crystal; symmetry; theory; wire-grid extinction ratio at 193 nm [dB]
Ga4GeNb4O48Sb4Sc4Ti7; Cm; Meep, on r2SCAN with the gap of HSE06; 54.5